Simulation summary

hexagonal Hf3RhCoCuAl3 (space group No. 174)
functional: LDA
density of states within about 0.4 eV of the Fermi level: 0.437 states/eV per atom